With r2SCAN on r2SCAN+rVV10 geometries, we obtain for the adsorbed product of the step O-H* + O-Si(OEt)3* → (O)2Si(OEt)2* + EtOH (earlier: Si(OEt)4 binds at O-H and loses OEt as EtOH) on amorphous SiO$_{2}$ with 4.1 OH groups/nm² (areal coverage of 0.69 per square nanometer) (remark: one small patch, and a learned potential made the glass; the surface is metastable, as it has a lower form; the product may have lower forms) a shift of the vacuum level by the adsorbate (relative to the adsorbate-free surface) of -0.38 eV.